Task: estimate the r²SCAN result for the O-site Cl dopant in a-InGaZnO4 (at an O site originally bonded to Ga at 1.93 Å, Zn at 1.95 Å, Ga at 1.97 Å) (remark: a learned potential made the glass; not checked against measurements; one site in one model).
Answer: O vacancy filling energy relative to ½Cl2 (q = 0 empty, q = +1 filled, EF at the CBM, negative if exothermic) -2.91 eV and O vacancy filling energy relative to ½Cl2 (q = +2 empty, q = +1 filled, EF at the CBM, negative if exothermic) -1.44 eV